Simulation summary

| crystal | system | functional | remark | result |
|---|---|---|---|---|
| Si44O66 model of amorphous SiOₓ with x = 1.5 | reaction Si-O + HCl → Si-Cl + H-O of one molecule with one Si-O bond, at one 1.63 Å bond picked as typical, with the attacked Si bonded to 3 O and 1 Si, and the leaving O to 2 Si at an angle of 146° to the bond, at the transition state | r²SCAN+rVV10 | the glass is a bond-switching model; the attacked bond doesn't fully break | Bader charge of the attacked Si 2.62 e; Bader charge of the leaving O -1.52 e; Bader charge of the molecule's Cl -0.75 e; Bader charge of the transferred H 0.67 e |
| O vacancy with added NH near the a-SiO2/a-InGaZnO4 interface | 2.2 Å into the amorphous InGaZnO4 from interface 1 | HSE06 | one site in one model; the passivant doesn't stay bonded at the defect | net spin moment (charge state +6) 0.00 μB |
| the reaction Ni(Cp)* → Ni* + (Cp)* on Ni/Si-terminated NiSi(010) (axes b < a < c) | - | r²SCAN+rVV10//rev-vdW-DF2 | this method puts whole depositions too far uphill | reaction energy (each species adsorbed separately) -0.34 eV |
| Si–Cl bond-breaking reaction of Si(SiH3)3–Cl, a cluster model for Si following halogen-based etching, with HF2⁻(aq) | 2 further explicit waters, etchant at 1 mol/L, associative path | ωB97M-V/C-PCM//B3LYP-D4 | this method missed its lab check; rough, as its top isn't a saddle | Gibbs energy barrier at 25 °C (largest rise from the reactants or any minimum reached first) 18.7 kJ/mol; log10 of the Eyring rate per bond in s⁻¹ (25 °C, 1 mol/L of etchant) 9.5 |
| gaseous ZrClBr | name: bromochlorozirconium | G0W0@ωB97X-D3(BJ)//ωB97X-D3(BJ) | not checked against measurements | binding energy of occupied level 1 (counted from the highest, with levels of like energy grouped) 7.6 eV; binding energy of occupied level 2 (counted from the highest, with levels of like energy grouped) 8.0 eV; binding energy of occupied level 3 (counted from the highest, with levels of like energy grouped) 11.0 eV; binding energy of occupied level 4 (counted from the highest, with levels of like energy grouped) 11.5 eV; binding energy of occupied level 5 (counted from the highest, with levels of like energy grouped) 12.1 eV; binding energy of occupied level 6 (counted from the highest, with levels of like energy grouped) 13.1 eV |
| hexagonal GaN | Ca_Ga–Ca_Ga complex, charge -1, spin 1/2, about Cs symmetry, nucleus: Ga with 4 N at 1.91 to 1.94 Å, 1.91 Å from the atom with the most spin, mean of 2 alike | HSE06 | the isotropic part lacks core polarization | principal ⁶⁹Ga hyperfine value (smallest in size) -95.6 MHz; principal ⁶⁹Ga hyperfine value (middle in size) -97.4 MHz; principal ⁶⁹Ga hyperfine value (largest in size) -101 MHz |
| monoclinic O2Zr | F_O–Si_Zr complex, charge 0, spin 1/2, on the O site with 4 Zr at a mean 2.21 Å, about C1 symmetry, nucleus: F with 3 Zr at 2.21 to 2.33 Å and 1 O at 2.48 Å, part of the defect, 2.76 Å from the atom with the most spin | PBEsol on HSE06 geometries | this charge is never the stable one | net spin on the atom (in its Voronoi cell) 0.049 electrons |
| the gas-phase ion-pair formation e⁻ + CF3CHFCF3 → CF3CHF⁻ + CF3⁺ + e⁻ | parent molecule: 1,1,1,2,3,3,3-heptafluoropropane | CCSD(T)//ωB97X-D3(BJ) | not checked against measurements | thermochemical threshold energy at 0 K 11.57 eV |
| Pca2₁ Hf0.5Zr0.5O2 with 3.12% Be on cation sites, compensated by vacancies on 1.56% of O sites | (111) film at -2% biaxial strain, one quasi-random Zr16Hf15BeO63 cell, uniform polarization reversal with oxygen crossing the cation planes, through Pbcm | PBEsol | the same calculation in r2SCAN+rVV10 missed its lab check; real films switch at far lower fields | intrinsic coercive field from the path's steepest slope (forward) 15.5 MV/cm; intrinsic coercive field from the path's steepest slope (backward) 17.0 MV/cm |
| the reaction Ru(cymene)(tmm)* → Ru(cyclo[C(C(CH3)2)CHCHC(CH3)CHCH])(tmm)* + H* on Ru(0001) precovered with 1.9 tmm per nm² | 1.59 nm² cell, cymene: p-cymene, tmm: trimethylenemethane | rev-vdW-DF2 | this method missed its lab check on clean surfaces' barriers; the barrier may be too high, as the path starts above the reactants' lowest state; any barrier to entering the layer is left out | energy of the transition state relative to the gas-phase reactant 0.00 eV |
| gas-phase complex formed between MoBr4 and HN(CH3)2 before protolysis releases HBr and leaves Mo(N(CH3)2)Br3 | triplet | ωB97X-D3(BJ) | - | Mo-Br distance (bond that the reaction breaks) 2.39 Å; Mo-Br Mayer bond order (bond that the reaction breaks) 1.09; H-N distance (bond that the reaction breaks) 1.02 Å; H-N Mayer bond order (bond that the reaction breaks) 0.94; Mo-N distance (bond that the reaction forms) 2.31 Å; Mo-N Mayer bond order (bond that the reaction forms) 0.41 |
| the reaction chd* → cyclo[CH2CHCHCHCHCH]* + H* on Mo(110) precovered with 5.3 I per nm² | 1.12 nm² cell, chd: 1,3-cyclohexadiene | harmonic transition-state theory on r²SCAN+rVV10//rev-vdW-DF2 | the same calculation in rev-vdW-DF2 missed its lab check on clean surfaces' barriers; the layer rearranges into a higher form than its reference, and a lower one may exist; may be too fast, as any rise to the separated fragments isn't counted | log10 of the forward rate constant in s⁻¹ (200 °C) 11.9; log10 of the forward rate constant in s⁻¹ (300 °C) 12.2; log10 of the forward rate constant in s⁻¹ (400 °C) 12.4 |